Computed values

LDA predicts that Te_Se (next to 1 Hg and 3 Mg) in ordered Mg0.5Hg0.5Se (#160) (1 in 14) (remark: doubtful: it includes the strain energy of another functional's geometry) has a substitution energy of 0.65 eV.
GLLB-SC predicts that Sn_Si^× (next to 4 Si) in ordered Sn0.125Si0.875 (#215) (32-atom cell) has a calculated widest gap near the Fermi level of 0.431 eV and a calculated gap between filled and empty levels of 0.431 eV.